First-principles data

At the PET-OMat-S (machine-learned potential) level, Ta2WMo2 in No. 107 shows a lowest zone-center optical phonon frequency (negative if imaginary) of 87.22 1/cm.